DFT results

crystal; space group; case; functional; remark; result
tetragonal Sc₅Se₄S(110) surface; I4/m, #87; film 12.0 angstroms in thickness; WC; -; density of electronic states g(E) within roughly 0.2 eV on either side of the Fermi level 0.509 states/eV per atom
hexagonal TaNi₃(10-10) surface; P6₃/mmc, #194; film 8.8 angstroms in thickness; optB86b-vdW; -; E_vac − EF 4.8 eV
Ta2NbWS8; P3m1; -; r2SCAN+rVV10; -; "lattice constant a 3.288 Å; c 24.72 Å"
BaYSe2F; P4/mmm; La substituting for Y, 1 in 8; r2SCAN; -; ΔE_sub 0.5 eV
trigonal BaSrAg₂Zn₂; P-3m1, #164; -; r2SCAN; -; density of electronic states g(E) within roughly 0.2 eV on either side of the Fermi level 0.609 states/eV per atom
tetragonal ScPd₂Cu; P4/mmm, #123; Co atom occupying a Cu lattice site, site fraction 1/8; r2SCAN+rVV10; -; ΔE_sub 0.4 eV
Ca3Mg7Ag4; C2/m; In substituting for Mg (site 2 of 4), 1 in 21; r2SCAN-L; -; density of electronic states g(E) within roughly 0.4 eV on either side of the Fermi level 0.525 states/eV per atom
rhombohedral SrGe₂; R-3m, #166; neutral vacant Ge site (site 2 of 2), Ge-rich environment, 24 atoms per supercell; PET-OMAD-S (machine-learned potential); -; formation energy 0.8 eV
Ga8TeSe5S2; P1; neutral Ga vacancy (site 3 of 8), 32-atom cell, from the pure elements; PET-OMat-S+D3(BJ) (machine-learned potential); -; formation energy 2.1 eV
trigonal BeCdZnTe₃; P3m1, #156; -; mBEEF; -; average electron effective mass 0.14 m₀
orthorhombic Au₃Sb₂; Pbam, #55; -; PBEsol; doubtful; density of electronic states g(E) within roughly 0.2 eV on either side of the Fermi level 0.359 states/eV per atom
Hf2RuPdBi2; I-42d; -; PBEsol; -; "arithmetic mean of the Voigt and Reuss shear moduli 50.10 GPa; modulus of elasticity (Hill average) 133.4 GPa; elastic constant C11 198.7 GPa; elastic constant C12 97.33 GPa; elastic constant C13 97.81 GPa; elastic constant C33 203.3 GPa"
TbScGe; -; slab cut parallel to the (001) plane, approx. thickness 8 Å, Y instead of the outermost Tb; PBEsol; -; E_vac − EF 2.7 eV
tetragonal Cs₃H₂F(110) surface; I4/mmm, #139; film 6.1 angstroms in thickness; PBEsol; -; ionization potential 3.0 eV
rhombohedral AgInSe₂; R-3m, #166; W atom occupying an In lattice site, site fraction 1/7; HSE06; -; calculated energy gap between occupied and unoccupied states 0.000 eV
Mg2Pt3Si; R-3m; neutral Mg vacancy, 24-atom cell, from the pure elements; rSCAN; doubtful: it includes the strain energy of another functional's geometry; formation energy 1.8 eV
rhombohedral PdAuIn(11-20) surface; R-3m, #166; film 6.6 angstroms in thickness; HSEsol+SOC; -; density of electronic states g(E) within roughly 0.2 eV on either side of the Fermi level 0.261 states/eV per atom
monoclinic MgFeF₄(001) surface; C2/c, #15; film 3.6 angstroms in thickness; r2SCAN+rVV10; -; maximum local spin moment 3.523 μ_B
tetragonal In₂GaP₂As; I-4m2, #119; Sn atom occupying a Ga lattice site, site fraction 1/5; HSE06; -; ΔE_sub 1.6 eV
monoclinic In₂Ga₃PAs₄; Cm, #8; -; HISS; -; "calculated largest spacing between adjacent energy levels near the Fermi level 1.315 eV; calculated energy gap between occupied and unoccupied states 1.315 eV"
monoclinic Cd₄HgSeTe₄; Cm, #8; -; PBE0-1/3; -; "calculated largest spacing between adjacent energy levels near the Fermi level 1.911 eV; calculated energy gap between occupied and unoccupied states 1.911 eV"
tetragonal Ni₆SiS₂(100) surface; I4mm, #107; film 5.2 angstroms in thickness; r2SCAN; -; density of electronic states g(E) within roughly 0.2 eV on either side of the Fermi level 0.833 states/eV per atom
trigonal VBr₂; P-3m1, #164; neutral He interstitial, V-rich environment, 27 atoms per supercell; LDA; "not the ground state; doubtful: it includes the strain energy of another functional's geometry"; formation energy 0.2 eV
monoclinic Ti₅Ni₅Ge₆; Pm, #6; neutral Ti-on-Ni antisite defect (site 4 of 4), periodic cell with 32 atoms; r2SCAN; -; "average outward movement of the atoms coordinating the defect site 0.110 Å; largest displacement of a host atom 0.141 Å"
orthorhombic In₆P₂As₃Sb; Pmm2, #25; -; PET-OMAD-S (machine-learned potential); -; bulk modulus K 54 GPa
monoclinic Ag₃TeS₃; P2₁/m, #11; -; r2SCAN; -; minimum nearest-neighbour distance 2.445 Å
tetragonal SrVNiAs₂; I-4m2, #119; Pt atom occupying a Ni lattice site, site fraction 1/5; PBEsol+DMFT; -; "max. long-lived d moment (PM state) 1.082 μ_B; largest instantaneous d-electron local moment 2.161 μ_B"
trigonal Ta₂Nb; P-3m1, #164; -; HSE06; -; calculated band-gap energy 0.0 eV
monoclinic Sn₅Se₇; C2/m, #12; Bi atom occupying a Sn lattice site (site 3 of 3), 10% Bi substitution; r2SCAN; -; density of electronic states g(E) within roughly 0.4 eV on either side of the Fermi level 0.262 states/eV per atom
AuGeTe₄; -; slab cut parallel to the (100) plane, ~10 Å thick, indexed on the ordered crystal's axes; r2SCAN; -; E_vac − EF 5.0 eV
rhombohedral Ti₂V₃Fe; R-3m, #166; -; PBEsol; -; formation energy from the elements -0.2 eV/atom
monoclinic Sb₂Ga₂STe₄Se; Cm, #8; -; rev-vdW-DF2; -; formation energy from the elements -0.2 eV/atom